DFT results

diamond(100)-(2×1), with one H on each dimer atom, after replacing 4.0 H per nm² by Br, removal of one surface atom as CBr4(g), 1.01 nm² cell
functional: RPBE//r2SCAN+rVV10
remark: not checked against measurements; an upper bound
minimum removal energy over the sites sampled, any ligands coming from the surface: 10.53 eV

rearranged form of amorphous Si3N4 with F and NH, after adsorbing 1.7 HF per nm², removal of one surface atom as NH3(g), 1.16 nm² cell
functional: HSE06//r2SCAN+rVV10
remark: not checked against measurements; a rebuilt layer, which a real surface needn't reach; an upper bound; one patch of a glass that a learned potential made
minimum removal energy over the sites sampled, any ligands coming from the surface: 3.35 eV

initially bare WO3(001) (monoclinic phase), 1.8 O/nm² exchanged, 2 Cl in for every O out, removal of one surface atom as WO2Cl2(g), 1.08 nm² cell
functional: rev-vdW-DF2//r2SCAN+rVV10
remark: not checked against measurements; an upper bound
minimum removal energy over the sites sampled, any ligands coming from the surface: 3.05 eV

germanium (111) surface, fully hydrogen-terminated with one H per top Ge atom, after adsorbing 9.6 H per nm², removal of one surface atom as GeH3(g), 1.25 nm² cell
functional: RPBE//r2SCAN+rVV10
remark: not checked against measurements; a rebuilt layer, which a real surface needn't reach; an upper bound
minimum removal energy over the sites sampled, any ligands coming from the surface: 2.34 eV